| formula | system | theory | remark | result |
|---|---|---|---|---|
| decomposition of adsorbed CH$_3$OH to adsorbed CH$_3$ and adsorbed OH on Ir(211) with 12.8 preadsorbed F atoms per nm² | 1.09 nm² surface supercell | RPBE//rev-vdW-DF2 | the layer rearranges into a higher form than its reference, and a lower one may exist; the barrier may be far too high, as the path may not begin at the reactant's lowest pose | reverse E$_a$ relative to isolated adsorbed products 0.61 eV |
| reaction CO* → C* + O* on Ru/Si-terminated CsCl-type RuSi(110) precovered with 14.4 Si per nm² | 0.97 nm² surface supercell | optB88-vdW//rev-vdW-DF2 | the same calculation in rev-vdW-DF2 missed its lab check on clean surfaces' barriers; the surface itself rearranges | reverse E$_a$ relative to isolated adsorbed products 3.31 eV; E$_a$,app (from the gas-phase reactant) 0.42 eV; coverage-induced shift of the transition-state energy from its clean-surface value, both relative to the gas phase -0.64 eV |
| Si$_3$H$_8$* → SiH$_3$SiH$_2$* + SiH$_3$* step on a mixed Co/Si-terminated CoSi(100) slab carrying 1.3 co-adsorbed iPr-amd per nm² | 1.56 nm² cell, iPr-amd: N,N'-diisopropylacetamidinate | RPBE//rev-vdW-DF2 | - | reverse E$_a$ relative to isolated adsorbed products 1.36 eV; E$_a$,app (from the gas-phase reactant) -0.63 eV |
| the reaction Si2H6* → 2 SiH3* on Ru(10-15) precovered with 8.9 O per nm² | 1.35 nm² cell | optB88-vdW//rev-vdW-DF2 | the same calculation in rev-vdW-DF2 missed its lab check on clean surfaces' barriers; the layer rearranges into a higher form than its reference, and a lower one may exist; the search may have missed a lower arrangement of the layer | reverse E$_a$ relative to isolated adsorbed products 2.85 eV; E$_a$,app (from the gas-phase reactant) -0.54 eV |
| the reaction CH3CH2I* → CH2CH2I* + H* on Rh(111) precovered with 3.0 CH2CHCH2 per nm² | 1.01 nm² cell | rev-vdW-DF2 | this method missed its lab check on clean surfaces' barriers; the layer rearranges into a higher form than its reference, and a lower one may exist; an adsorbed state may be short-lived | reverse E$_a$ relative to isolated adsorbed products 0.72 eV |
| elementary step Si$_3$H$_8$* → SiH$_3$SiH$_2$* + SiH$_3$* on the Si-terminated tetragonal WSi$_2$(112) slab bearing 4.8 CH$_3$ species per nm² | 1.24 nm² surface supercell | rev-vdW-DF2 | this method missed its lab check on clean surfaces' barriers; the layer rearranges into a higher form than its reference, and a lower one may exist; the barrier may be too high, as the path starts above the reactants' lowest state; DFT didn't follow the whole path | reverse E$_a$ relative to isolated adsorbed products 1.22 eV |
| *HCOOH → *CHOH + *O on Mo(321) predosed with bromine to 6.3 atoms nm⁻² | 1.11 nm² surface supercell | RPBE//rev-vdW-DF2 | - | reverse E$_a$ relative to isolated adsorbed products 1.60 eV; coverage-induced shift of the transition-state energy from its clean-surface value, both relative to the gas phase 0.98 eV |
| reaction NiCp(NO)* → Ni(cyclo[CCHCHCHCH])(NO)* + H* on Ni-terminated δ-Ni2Si(100) (axes b < a < c) precovered with 15.3 Si per nm² | 1.05 nm² surface supercell | rev-vdW-DF2 | this method missed its lab check on clean surfaces' barriers; the surface itself rearranges; an adsorbed state may be short-lived; a lower path, on which other bonds change too, may exist | reverse E$_a$ relative to isolated adsorbed products 2.65 eV |
| Si$_2$H$_6$* → 2 SiH$_3$* over I-covered, Si-terminated Mo$_3$Si(110) at an I density of 5.9 nm⁻² | 1.35 nm² surface supercell | optB88-vdW//rev-vdW-DF2 | the same calculation in rev-vdW-DF2 missed its lab check on clean surfaces' barriers; an adsorbed state may be short-lived; the layer rearranges into a higher form than its reference, and a lower one may exist | reverse E$_a$ relative to isolated adsorbed products 0.88 eV |
| the reaction Si2H6* + Cl* → SiH3SiH2* + HCl* on Si-terminated TaSi2(10-12) precovered with 9.2 Cl per nm² | 1.53 nm² cell | r2SCAN+rVV10//rev-vdW-DF2 | the same calculation in rev-vdW-DF2 missed its lab check on clean surfaces' barriers; the surface itself rearranges; the layer rearranges into a higher form than its reference, and a lower one may exist; the layer has a lower arrangement that the search missed; the barrier may be too high, as the path starts above the reactants' lowest state; may include a further rebuilding of the surface; the layer is metastable | reverse E$_a$ relative to isolated adsorbed products 2.37 eV |
| the reaction Al(CH3)3* → Al(CH3)2* + CH3* on Al/Ni-terminated NiAl(110) precovered with 3.2 CH2CHCH2 per nm² | 0.94 nm² cell | r2SCAN+rVV10//rev-vdW-DF2 | the same calculation in rev-vdW-DF2 missed its lab check on clean surfaces' barriers; the saddle has no imaginary mode on a rigid slab | reverse E$_a$ relative to isolated adsorbed products 0.54 eV |
| reaction Si3H8* → SiH3SiH2* + SiH3* on Si-terminated PtSi(011) (axes b < a < c) precovered with 4.4 PF3 per nm² | 1.58 nm² surface supercell | r2SCAN+rVV10//rev-vdW-DF2 | the same calculation in rev-vdW-DF2 missed its lab check on clean surfaces' barriers; the surface itself rearranges; the layer rearranges into a higher form than its reference, and a lower one may exist; an adsorbed state may be short-lived; the layer rearranges into a lower form than its reference; the layer has a lower arrangement that the search missed; the search may have missed a lower arrangement of the layer; only an estimate, as no saddle converged | reverse E$_a$ relative to isolated adsorbed products 0.96 eV |
| reaction Si2H6* → 2 SiH3* on Ni/Si-terminated NiSi(111) precovered with 1.9 (Cp) per nm² | 1.54 nm² surface supercell | RPBE//rev-vdW-DF2 | only an estimate, as no saddle converged | reverse E$_a$ relative to isolated adsorbed products 2.10 eV; E$_a$,app (from the gas-phase reactant) 0.88 eV |
| reaction CuI* + H* → Cu* + HI* on Al-terminated θ-CuAl2(001) precovered with 19.2 H per nm² | 1.46 nm² surface supercell | optB88-vdW//rev-vdW-DF2 | the same calculation in rev-vdW-DF2 missed its lab check on clean surfaces' barriers; the surface itself rearranges; the layer rearranges into a higher form than its reference, and a lower one may exist; the path's real top is probably higher; only an estimate, as no saddle converged | reverse E$_a$ relative to isolated adsorbed products 0.32 eV |
| dissociation of adsorbed Al(CH$_3$)$_3$ into adsorbed Al(CH$_3$)$_2$ and CH$_3$ on the Al/Ir-terminated IrAl(110) surface bearing 9.8 F atoms per nm² | 1.02 nm² surface supercell | RPBE//rev-vdW-DF2 | the surface itself rearranges; an adsorbed state may be short-lived; the layer rearranges into a higher form than its reference, and a lower one may exist; the layer has a lower arrangement that the search missed; the search may have missed a lower arrangement of the layer; may include a further rebuilding of the surface; an earlier saddle may be higher | reverse E$_a$ relative to isolated adsorbed products 1.40 eV |
| reaction H$_2$* → 2 H* on C-precovered (10.0 nm⁻²), Al-terminated Al$_3$Ta(110) | 1.4 nm² surface supercell | r2SCAN+rVV10//rev-vdW-DF2 | the same calculation in rev-vdW-DF2 missed its lab check on clean surfaces' barriers; the surface itself rearranges; the layer rearranges into a lower form than its reference; counts from the reactant's rearranged layer; may include a further rebuilding of the surface; the products may have a lower form, or attract; a lower path may have been missed | reverse E$_a$ relative to isolated adsorbed products 1.33 eV |
| the reaction Rh(Cp)* → Rh(cyclo[CCHCHCHCH])* + H* on Si-terminated MnP-type RhSi(011) (axes b < a < c) precovered with 15.2 Si per nm² | 1.58 nm² cell | r2SCAN+rVV10//rev-vdW-DF2 | the same calculation in rev-vdW-DF2 missed its lab check on clean surfaces' barriers; the surface itself rearranges; an adsorbed state may be short-lived | reverse E$_a$ relative to isolated adsorbed products 2.24 eV |